Computed values

Compound; Symmetry; Theory; Result
scheelite-type AgReO4; -; the Bethe-Salpeter equation (on r2SCAN's bands); "total oscillator strength of the lowest bright exciton 0.50 per nm³; singlet–triplet energy gap ΔEST 183.2 meV; first bright exciton's oscillator strength in its most strongly absorbed polarisation 0.8 per nm³; Eb^BSE (lowest singlet exciton) 0.688 eV; energy of the first bright exciton relative to the lowest singlet 90 meV; energy of the first non-dark singlet exciton relative to the lowest singlet 73 meV"
Zn3WN4; P6_3mc; DFT-r2SCAN; "density 7.44 g/cm³; energy above the convex hull of competing phases -184 meV/atom; energy of cohesion 4.36 eV/atom"